- ScFe2Si2 [#57]: PBEsol E_form -0.77 eV per atom
- K2Ag2SiS4 [#70]: r2SCAN+rVV10 E_form -0.92 eV per atom
- SrRh [#63]: PBE E_form -0.21 eV per atom
- Ba3Er2O6 [#167]: HSE06 E_form -3.11 eV per atom